Computed values

| Crystal | Symmetry | System | Theory | Remark | Result |
|---|---|---|---|---|---|
| threefold-coordinated Si atom with one dangling bond and three Si neighbours, near the interface between HfSiO4 and Si(001) | - | 0.6 Å into the Si from interface 1, the upper (001) face of Si against HfSiO4, total charge +1, reaction: Si-H + H in a bond of the channel → bare Si + H2 | HISS | one path at one site in one model; the H2 is bound to the site; the reactants have a lower arrangement; the same calculation in HSE06 missed its lab check | E(initial) w.r.t. isolated neutral DB + gas-phase H2 + hole at E_VBM(Si) -0.70 eV |
| amorphous In-Ga-O with In:Ga = 1:5 | - | O atom (bonded to 3 Ga at 1.80 to 2.04 Å), quenched, defect-free, sample ID 7 | DFT-r2SCAN | such values missed their lab check; a learned potential made the glass | oxygen-17 quadrupolar coupling C_Q 5.65 MHz; asymmetry ηQ of the quadrupole coupling tensor 0.59 |
| Si(111)-2×2 with adatoms plus rest atoms, clean | - | surface Si atom (bonded to 3 Si, and to Al of the adsorbate; 1.0 Å below the adsorbate-free surface's top heavy atom; one of 2 alike) beside reacted AlMe3 (split into C2H6Al (on Si) and CH3 (on Si)), surface concentration Γ = 0.65 nm⁻² | r2SCAN ΔSCF on r2SCAN+rVV10 geometries | its lab check passed, but had no case like this; the real surface's full reconstruction is left out; other products may be lower | binding energy Eb of the silicon 2p3/2 level with respect to the vacuum level of the surface without adsorbates (calibrated to one measured line) 103.40 eV; XPS chemical shift of Si 2p3/2 from the substrate component -0.67 eV; Si 2p3/2 core-level shift excluding final-state screening, relative to the same line of the substrate -0.66 eV; relaxation contribution to the Si 2p3/2 chemical shift with respect to the substrate peak -0.01 eV |
| amorphous InGaZnO_x (In/Ga/Zn molar ratio 3/1/1) | - | O atom (neighbours In at 2.07 Å (which has 5 O), In at 2.10 Å (6 O), In at 2.10 Å (5 O)), sample 5, generated by quenching, no defect introduced, smeared by 1 eV, energy axis anchored to the peak position measured for ZnO | r2SCAN with a full core hole | such values missed their lab check; a learned potential made the glass | O K-edge absorption onset at a cross section of 0.25 Mb 531.15 eV; center of mass of the O K-edge XAS spectrum between 528 and 548 eV 538.41 eV; X-ray absorption peak energy Ep (O K edge, 1st of 5 peaks) 534.8 eV; hν at the 2nd of 5 O K-edge absorption maxima 537.5 eV; O K-edge absorption peak energy (3rd of 5 peaks) 539.1 eV; O K-edge XAS peak position (4th of 5 peaks) 543.1 eV |
| fcc Cu symmetric tilt Σ5 (310)/[001] GB with La solute | - | 1 solute atom per 0.81 nm² | DFT-PBEsol | only its sign in r2SCAN was checked against measurements | Rice-Wang embrittlement energy per solute atom, signed negative for embrittlers and positive for cohesion enhancers, solute not redistributed after cleavage -0.73 eV |
| HfZrO4 | Pc | Cr on Hf's site, net spin 3 μB at charge -1 and 4 μB at charge -2 | HISS | the host also self-traps holes; such values missed their lab check | vertical photoluminescence energy for hole capture at charge -2 3.05 eV; vertical photoionization energy for hole emission from charge state -1 6.23 eV |
| CaNiIn4 | Cmcm, no. 63 | - | TASK | not checked against measurements | total Fermi surface area, summed over both spins 18.8 Å⁻²; mean Fermi velocity vF 9.22 ×10⁵ m/s; Fermi-level DOS per atom 0.307 states/(eV atom) |
| amorphous In-Zn-O with In:Zn = 1:1 | - | O atom (bonded to 4 In; 3.23 Å from the defect) at interstitial H (charge -1; as a hydroxyl; nearest metals Zn at 2.5 Å, In at 2.6 Å, In at 2.8 Å, Zn at 2.8 Å and In at 3.5 Å) | DFT-r2SCAN | such values missed their lab check; a learned potential made the glass; it may ionize in a larger cell; metals trap two of the electrons, and in HSE06 such forms are almost never as stable as charge +1; includes a lasting rearrangement of the glass | oxygen-17 quadrupolar coupling C_Q 2.92 MHz; asymmetry ηQ of the quadrupole coupling tensor 0.72 |
| periclase (MgO) | - | Ti(Mg)–B(Mg) complex, defect charge of +3 | DFT-r2SCAN | such values missed their lab check | O 1s core-electron binding energy shift ΔCEBE referenced to defect-free bulk (initial-state model, mean of 2 atoms at a distance of 3.6 Å from the defect centre) 1.62 eV; defect-induced change in the 1s binding energy of one oxygen atom 4.4 Å from the center of the defect (initial-state model, relative to the perfect crystal) 1.08 eV |
| gas-phase ligand exchange MoH2(EtCp)2 + AlH3 → MoH3(EtCp) + AlH2(EtCp) | - | - | transition-state theory with Eckart tunneling on PBE0-D3(BJ)//ωB97X-D3(BJ) | not checked against measurements; in ωB97M-V at 300 °C it's limited by the products' separation, so only an upper bound; needs a change of spin, so may be far slower | log10 k (k in cm³ molecule⁻¹ s⁻¹, 100 °C, triplet path, high-pressure limit) -37.3; log10 k (k in cm³ molecule⁻¹ s⁻¹, 200 °C, triplet path, high-pressure limit) -30.3; log10 k (k in cm³ molecule⁻¹ s⁻¹, 300 °C, triplet path, high-pressure limit) -25.8; log10 k (k in cm³ molecule⁻¹ s⁻¹, 400 °C, triplet path, high-pressure limit) -22.6 |
| SiHCl2 adsorbed on Si-terminated MnP-type RhSi(011) (axes b < a < c) precovered with 20.2 Rh per nm² | - | 1.58 nm² cell | rev-vdW-DF2 | - | total net Bader charge summed over the adsorbate atoms 0.26 e; Δφ on adsorption -0.01 eV; highest harmonic vibrational frequency of the adsorbate 1553 cm-1 |
| β-Si3N4(0001) with 6.0 NH2/nm² and 6.0 NH/nm² | - | band of the symmetric Si-O stretch of O bonded to C and Si (mixed with the motion of the slab's own bonds; the lower in wavenumber of 2 such; one mode per cell) at the reacting site after the step N-H* + Si(nPr)(OMe)3 → N-Si(nPr)(OMe)2* + MeOH, 1.5 nm² surface cell | r2SCAN+rVV10 | not checked against measurements; the product may have lower forms; less sure, as it couples to atoms that were held | infrared intensity per cell for polarization perpendicular to the surface 3.9 km/mol |